Simulation summary

sapphire (aluminum oxide), oxygen vacancy defect adjacent to lanthanum on the aluminum site (Vac_{O}–La_{Al}), μ_tot(q = +2) = 0 μB, μ_tot(q = +1) = 1 μB, q = +1 in a metastable atomic configuration; HISS (remark: such barriers missed their lab check, and real ones can be far lower); classical e⁻ capture barrier (CCD curve crossing, q_initial = +2) 1.64 eV; non-radiative electron-capture barrier by Marcus theory, starting from charge state +2 1.37 eV; classical hole capture barrier at charge +1 from the configuration coordinate diagram 2.12 eV; Marcus barrier height for hole trapping at the defect with charge +1 2.00 eV
rutile stannic oxide, phosphorus on the oxygen site (P_{O}), μ_tot(q = +7) = 0 μB, μ_tot(q = +6) = 1 μB, q = +6 in a metastable atomic configuration; HISS (remark: it has rearranged away from the named sites; one charge is never the lowest (negative U); an unsure charge correction; such barriers missed their lab check, and real ones can be far lower); classical hole capture barrier at charge +6 from the configuration coordinate diagram 0.24 eV
rutile TiO2 (P42/mnm), Ir on Ti's site, net spin 0 μB at charge -1 and 1 μB at charge -2; HSE06 (remark: depends on the cell's size; the host also self-traps holes; such barriers missed their lab check, and real ones can be far lower); classical hole capture barrier at charge -2 from the configuration coordinate diagram 1.83 eV
monoclinic HfO2 (P21/c), W on Hf's site next to a vacancy of O, on the O site with 3 Hf neighbours at a mean 2.08 Å, net spin 3 μB at charge -1 and 2 μB at charge -2; r2SCAN (remark: the spin is unsure; the carrier changes its orbital on the way; from an extrapolated curve; such barriers missed their lab check, and real ones can be far lower); classical e⁻ capture barrier (CCD curve crossing, q_initial = -1) 0.03 eV
monoclinic ZrO2 (P21/c), Mg on Zr's site, net spin 2 μB at charge +2 and 1 μB at charge +1; HISS (remark: the same atoms are lower as another defect; the carrier changes its orbital on the way; the host also self-traps holes; from an extrapolated curve; such barriers missed their lab check, and real ones can be far lower); classical hole capture barrier at charge +1 from the configuration coordinate diagram 0.07 eV
InGaZnO4 (P2/m), W on In's site next to a vacancy of Ga, with its cations ordered, on the In site with 6 O neighbours at a mean 2.19 Å, net spin 0 μB at charge 0 and 1 μB at charge -1, in a metastable form at charge 0; HSE06 (remark: the same atoms are lower as another defect; such barriers missed their lab check, and real ones can be far lower); classical e⁻ capture barrier (CCD curve crossing, q_initial = 0) 0.23 eV; classical hole capture barrier at charge -1 from the configuration coordinate diagram 1.30 eV
β-gallium(III) oxide (C2/m), oxygen vacancy defect adjacent to sulfur on the oxygen site (Vac_{O}–S_{O}), 3-fold Ga-coordinated O site (mean distance 1.91 Å) and 3-fold Ga-coordinated O site (mean distance 1.91 Å), total magnetic moment 1 μB for q = +1 and 0 μB for q = 0, metastable configuration for q = 0; DD-r2SCAN (remark: one charge is never the lowest (negative U); one vibration describes it poorly; such barriers missed their lab check, and real ones can be far lower); classical e⁻ capture barrier (CCD curve crossing, q_initial = +1) 0.08 eV; non-radiative electron-capture barrier by Marcus theory, starting from charge state +1 0.00 eV
gallium(III) nitride (GaN), gallium vacancy defect adjacent to cadmium on the gallium site (Vac_{Ga}–Cd_{Ga}), μ_tot(q = 0) = 2 μB, μ_tot(q = -1) = 3 μB, q = 0 in a metastable atomic configuration; HSE06 (remark: the same atoms are lower as another defect; may be a broken-symmetry spin state; the spin is unsure; the carrier changes its orbital on the way; from an extrapolated curve; such barriers missed their lab check, and real ones can be far lower); classical hole capture barrier at charge -1 from the configuration coordinate diagram 0.13 eV
ordered Hf0.5Zr0.5O2 (Pc), zirconium vacancy defect adjacent to an oxygen vacancy defect (Vac_{Zr}–Vac_{O}), on the O sublattice with 1 Hf and 2 Zr neighbours, average bond length 2.11 Å, total magnetization 1 μB for q = -1 and 0 μB for q = -2; HSE06 (remark: one charge is never the lowest (negative U); the carrier changes its orbital on the way; from an extrapolated curve; such barriers missed their lab check, and real ones can be far lower); classical e⁻ capture barrier (CCD curve crossing, q_initial = -1) 1.13 eV
hexagonal La2O3 (P-3m1), Si on La's site, net spin 1 μB at charge 0 and 0 μB at charge -1, in a metastable form at charge 0; DD-r2SCAN (remark: one charge is never the lowest (negative U); the host also self-traps holes; such barriers missed their lab check, and real ones can be far lower); classical hole capture barrier at charge -1 from the configuration coordinate diagram 1.66 eV; Marcus barrier height for hole trapping at the defect with charge -1 1.45 eV
silicon (Si), silicon interstitial adjacent to a bismuth substitutional (Si_{i}–Bi_{Si}), μ_tot(q = +2) = 1 μB, μ_tot(q = +1) = 0 μB, q = +1 in a metastable atomic configuration; HSE06 (remark: one charge is never the lowest (negative U); it has rearranged away from the named sites; the pair isn't bound at some charges; from an extrapolated curve; such barriers missed their lab check, and real ones can be far lower); classical hole capture barrier at charge +1 from the configuration coordinate diagram 0.02 eV
zinc(II) oxide (ZnO), hydrogen at an interstitial site adjacent to indium on the zinc site (H_{i}–In_{Zn}), μ_tot(q = +1) = 1 μB, μ_tot(q = 0) = 0 μB, q = +1 in a metastable atomic configuration; DD-r2SCAN (remark: one charge is never the lowest (negative U); the pair isn't bound at some charges; such barriers missed their lab check, and real ones can be far lower); classical e⁻ capture barrier (CCD curve crossing, q_initial = +1) 0.05 eV; non-radiative electron-capture barrier by Marcus theory, starting from charge state +1 0.08 eV; classical hole capture barrier at charge 0 from the configuration coordinate diagram 0.29 eV; Marcus barrier height for hole trapping at the defect with charge 0 0.09 eV
alpha-quartz silicon dioxide, lithium at an interstitial site adjacent to carbon on the oxygen site (Li_{i}–C_{O}), μ_tot(q = +1) = 2 μB, μ_tot(q = 0) = 1 μB, q = +1 in a metastable atomic configuration; HSE06 (remark: a lower electronic state was found; the pair isn't bound at some charges; such barriers missed their lab check, and real ones can be far lower); classical hole capture barrier at charge 0 from the configuration coordinate diagram 0.05 eV; Marcus barrier height for hole trapping at the defect with charge 0 0.02 eV
4H-SiC (P63mc), Sc on Si's site next to vanadium (V, which isn't a vacancy) on Si's site, on the quasi-cubic site of Si and the quasi-cubic site of Si, net spin 1 μB at charge -1 and 2 μB at charge -2; DD-r2SCAN (remark: the pair isn't bound at some charges; such barriers missed their lab check, and real ones can be far lower); classical e⁻ capture barrier (CCD curve crossing, q_initial = -1) 0.06 eV; non-radiative electron-capture barrier by Marcus theory, starting from charge state -1 0.06 eV
argutite (germania), nitrogen on the oxygen site (N_{O}), total spin moment of 0 μB in the +3 charge state and 1 μB in the +2 charge state; HSE06 (remark: it has rearranged away from the named sites; one charge is never the lowest (negative U); the same atoms are lower as another defect; a lower electronic state was found; one vibration describes it poorly; such barriers missed their lab check, and real ones can be far lower); classical hole capture barrier at charge +2 from the configuration coordinate diagram 0.67 eV
bixbyite indium(III) oxide (Ia-3), oxygen vacancy defect adjacent to hafnium on the indium site (Vac_{O}–Hf_{In}), on In bonded to 6 O at 2.19 Å on average, magnetization 0 μB per cell at charge +3 and 1 μB per cell at charge +2; HSE06 (remark: the pair isn't bound at some charges; from an extrapolated curve; such barriers missed their lab check, and real ones can be far lower); classical e⁻ capture barrier (CCD curve crossing, q_initial = +3) 0.03 eV; non-radiative electron-capture barrier by Marcus theory, starting from charge state +3 0.05 eV
β-silicon nitride, oxygen at an interstitial site adjacent to hafnium on the silicon site (O_{i}–Hf_{Si}), total spin moment of 0 μB in the 0 charge state and 1 μB in the -1 charge state; r2SCAN (remark: a lower electronic state was found; one charge is never the lowest (negative U); the carrier changes its orbital on the way; one vibration describes it poorly; from an extrapolated curve; such barriers missed their lab check, and real ones can be far lower); classical e⁻ capture barrier (CCD curve crossing, q_initial = 0) 0.07 eV
antiferrodistortive STO, osmium on the titanium site (Os_{Ti}), total spin moment of 3 μB in the +1 charge state and 2 μB in the 0 charge state; HISS (remark: depends on the cell's size; may include a distortion of the host itself; from an extrapolated curve; such barriers missed their lab check, and real ones can be far lower); classical e⁻ capture barrier (CCD curve crossing, q_initial = +1) 0.00 eV
aluminum arsenide (AlAs), aluminum vacancy defect (Vac_{Al}), μ_tot(q = +1) = 2 μB, μ_tot(q = 0) = 3 μB, q = +1 in a metastable atomic configuration; HISS (remark: the same atoms are lower as another defect; may be a broken-symmetry spin state; the spin is unsure; such barriers missed their lab check, and real ones can be far lower); classical hole capture barrier at charge 0 from the configuration coordinate diagram 0.00 eV; Marcus barrier height for hole trapping at the defect with charge 0 0.00 eV
c-boron nitride, manganese on the boron site (Mn_{B}), total spin moment of 2 μB in the +2 charge state and 1 μB in the +1 charge state; HISS (remark: such barriers missed their lab check, and real ones can be far lower); classical hole capture barrier at charge +1 from the configuration coordinate diagram 0.00 eV; Marcus barrier height for hole trapping at the defect with charge +1 0.00 eV
carbon (C) (Fd-3m), tungsten substitutional (W_{C}), total spin moment of 0 μB in the +2 charge state and 1 μB in the +1 charge state; HISS (remark: such barriers missed their lab check, and real ones can be far lower); classical hole capture barrier at charge +1 from the configuration coordinate diagram 0.28 eV; Marcus barrier height for hole trapping at the defect with charge +1 0.03 eV
aluminum nitride (AlN), hydrogen at an interstitial site adjacent to zinc on the aluminum site (H_{i}–Zn_{Al}), μ_tot(q = 0) = 0 μB, μ_tot(q = -1) = 1 μB, q = 0 in a metastable atomic configuration; HSE06 (remark: one charge is never the lowest (negative U); one vibration describes it poorly; from an extrapolated curve; such barriers missed their lab check, and real ones can be far lower); classical e⁻ capture barrier (CCD curve crossing, q_initial = 0) 0.94 eV; non-radiative electron-capture barrier by Marcus theory, starting from charge state 0 0.78 eV
MgO (Fm-3m), Rh on Mg's site, net spin 1 μB at charge 0 and 2 μB at charge -1; HSE06 (remark: the carrier changes its orbital on the way; from an extrapolated curve; such barriers missed their lab check, and real ones can be far lower); classical hole capture barrier at charge -1 from the configuration coordinate diagram 1.41 eV